Calculated properties

When tetragonal La2RhZn3Ge4 (No. 115) is calculated with r²SCAN, the width of the hyperbolic frequency range is 0.00 eV and the average imaginary part of the interband relative permittivity (800–2500 nm) is 41.

We ran r²SCAN on ScNi2B2 (I4/mmm) and found that its width of the hyperbolic frequency range is 0.00 eV and its average imaginary part of the interband relative permittivity (800–2500 nm) is 50.

We ran r²SCAN on La2Ag6Ga3 (P-62m) and found that its width of the hyperbolic frequency range is 0.00 eV and its average imaginary part of the interband relative permittivity (800–2500 nm) is 47.

We ran r²SCAN on Zr4Nb3 (P21/m) and found that its width of the hyperbolic frequency range is 0.00 eV and its average imaginary part of the interband relative permittivity (800–2500 nm) is 60.

When orthorhombic Mg2Cu (No. 70) is calculated with r²SCAN, the width of the hyperbolic frequency range is 0.00 eV and the average imaginary part of the interband relative permittivity (800–2500 nm) is 72.

We ran r²SCAN on orthorhombic Mg5RhPt6 (No. 71) and found that its width of the hyperbolic frequency range is 0.00 eV and its average imaginary part of the interband relative permittivity (800–2500 nm) is 56.

We ran r²SCAN on Sr2Pd2In (Immm) and found that its width of the hyperbolic frequency range is 0.00 eV and its average imaginary part of the interband relative permittivity (800–2500 nm) is 30.

When Mn2Ni2IrPtAl2 (P-4m2) is calculated with r²SCAN, the width of the hyperbolic frequency range is 0.00 eV and the average imaginary part of the interband relative permittivity (800–2500 nm) is 17.